Calculated properties

HfS2 (P-3m1) with Cl on 5.56% of the S sites (1.7×10²¹ cm⁻³) (bulk layered crystal, periodic array of neutral dopants, at the undoped r2SCAN+rVV10 lattice, no spin-orbit coupling) was studied in LAK on r²SCAN+rVV10 geometries (remark: not checked against measurements), where its number of free electrons per dopant equals 1. Ag_6 cluster on the clean InP(110) surface (lowest form found, unreacted with the surface) was studied in HSE06+D3(BJ)//r²SCAN+rVV10 (remark: the same calculation in r2SCAN+rVV10 missed its lab check; includes a change of depth between the clusters; a larger cell may hold a lower, longer shape), where its energy to split into adsorbed clusters of 4 and 2 atoms equals -0.33 eV.